First-principles data

r²SCAN gives a defect pair of an As-on-Si substitution and a N-on-C substitution in 4H-silicon carbide (4H polytype, charge 0, Cs symmetry, atom: the defect's N, with 3 Si as neighbours) a maximum eigenvalue of the atom's 3×3 on-site Hessian block (all other atoms frozen) of 32.5 eV/Å², an on-site IFC (intermediate axis, other atoms fixed) of 31.0 eV/Å² and a self-force constant along the softest principal axis with the rest of the lattice frozen of 10.9 eV/Å².
r²SCAN predicts that a Zn atom (bonded to 5 O; 2.72 Å from the defect) at interstitial H (charge +1; as a hydroxyl; nearest metals Zn at 2.2 Å, Ga at 2.3 Å, In at 2.4 Å, In at 2.6 Å and Zn at 2.7 Å) in InGaZnO₄ (amorphous) (remark: not checked against measurements; a learned potential made the glass; without the cell's charged background, about 0.2 eV higher per unit of positive charge; with the core hole its sign may differ) has a Zn 1s binding energy shift in the initial-state approximation, relative to the Zn mean in the pristine film of 0.12 eV and an initial-state Zn 1s core-level shift (CLS) from the same atom's binding energy in the pristine structure of 0.09 eV.
r²SCAN + Boltzmann transport with a constant mean free path predicts that MnP-type iridium monosilicide (r2SCAN structure, axes b < a < c) (remark: this method missed its lab check; the lattice has imaginary phonons at 295 K in one or more functionals; so anisotropic that a polycrystal's value can lie far from the mean) has a low-field Hall coefficient R0 for H ∥ a at T = 295 K of 5.71 ×10⁻¹⁰ m³/C, an initial slope dρ_H/dB of the ordinary Hall resistivity for B ∥ b at 295 K (negative if electron-like) of 6.97 ×10⁻¹⁰ m³/C, an ordinary weak-field Hall coefficient at 295 K with the field along the c axis (negative for electron-like carriers) of 3.83 ×10⁻¹⁰ m³/C and a low-field ordinary Hall constant at 295 K, averaged over field directions (positive if hole-like) of 5.50 ×10⁻¹⁰ m³/C.
r²SCAN with HSE06 band edges gives a Ga-on-Pb substitution in tetragonal lead titanate [P4mm] (in the growth that favours it most, with chemical potentials relative to the elements of -1.18 eV for Ga and 0 eV for Pb) (remark: not checked against measurements) a formation energy (charge +1, Fermi level at VBM) of -0.06 eV, a formation energy (charge 0, Fermi level at VBM) of 2.01 eV, a formation energy (charge -1, Fermi level at VBM) of 4.04 eV and an E_form (EF at midgap) of 1.47 eV.
HSE06 on r²SCAN+rVV10 geometries gives Al,Ta:HfO₂, orthorhombic Pbcn, 6.25% Al + 6.25% Ta on cation sites (stress-free, one quasi-random Hf28Al2Ta2O64 cell) (remark: not checked against measurements) a theoretical VBM–CBM gap (counting any defect levels) of 5.7 eV.
HSE predicts that monoclinic Hf₀.₅Zr₀.₅O₂, space group P21/c, with Ti substituted on 25% of the cation sublattice (stress-free, one quasi-random Hf12Zr12Ti8O64 cell) (remark: not checked against measurements) has a theoretical VBM–CBM gap (counting any defect levels) of 4.5 eV.
r²SCAN gives 3C-SiC (F-43m) with In on 1.56% of the C sites (7.6×10²⁰ cm⁻³) (periodic array of neutral dopants, at the undoped r2SCAN lattice, no spin-orbit coupling) (remark: not checked against measurements) a band velocity relative to the undoped band's (corrected for the array's band folding, valence band, at the level that one hole per dopant would reach) of 0.87, a Bloch spectral weight retained by the unfolded valence band at the level corresponding to one hole per dopant of 81 %, a share of the band on In (valence band, at the level that one hole per dopant would reach) of 0.6 % and a share of the band on the replaced atom before doping (valence band, at the level that one hole per dopant would reach) of 1.1 %.
scalar-relativistic r²SCAN predicts that the isolated neutral Cr–W diatomic system (lowest electronic state found) has an energy of the HOMO with the atoms 0.7 Å apart of -3.23 eV, an energy of the HOMO with the atoms 0.8 Å apart of -3.63 eV, an energy of the HOMO with the atoms 0.9 Å apart of -3.74 eV, an energy of the HOMO with the atoms 1 Å apart of -3.74 eV, an energy of the HOMO with the atoms 1.1 Å apart of -3.73 eV and an energy of the HOMO with the atoms 1.2 Å apart of -3.78 eV.